## Pnma YF3(101) on C2/c LuNbO4(010)
r²SCAN+rVV10 with HSE06 band edges results
valence-band offset (YF3 minus LuNbO4): -2.12 eV
conduction-band offset (YF3 minus LuNbO4): 2.99 eV

## cubic ZnTe(110) grown on tetragonal AlInAs2(112) [zincblende (110)], lattice match 2
r²SCAN+rVV10 with dielectric-dependent hybrid r²SCAN band edges results
remark: not checked against measurements
valence-band offset (ZnTe minus AlInAs2): -0.04 eV
conduction-band offset (ZnTe minus AlInAs2): 0.67 eV